Computed values

compound; case; method; remark; result
the gas-phase reaction Si(NHtBu)(OMe)3 → Si(OMe)3 + NHtBu; -; a collision-limit estimate on ωB97M-V//PBE0-D3(BJ); not checked against measurements; "log10 of an upper bound on the high-pressure rate constant in s⁻¹ (200 °C) -31.1; log10 of an upper bound on the high-pressure rate constant in s⁻¹ (300 °C) -22.1; log10 of an upper bound on the high-pressure rate constant in s⁻¹ (400 °C) -15.7"
gas-phase reaction SiF3I → SiF2I + F; -; CCSD(T)//PBE0-D3(BJ); -; bond dissociation enthalpy at 298 K 658.8 kJ/mol
the gas-phase abstraction SiH3I + H → SiH3 + HI; -; ωB97X-D3(BJ); -; "H-I distance (new bond in the second product) 1.61 Å; H-I Mayer bond order (new bond in the second product) 0.99"
F at an interstitial site in amorphous In-Ga-Zn oxide (In:Ga:Zn = 4:2:3 at. ratio); charge: -1, species: fluoride, F neighbors: Zn 2.04 Å, In 2.13 Å; r2SCAN; a learned potential made the glass; "highest harmonic wavenumber of the defect's atoms, with the host held 426 cm-1; Bader charge of that F -0.80 e"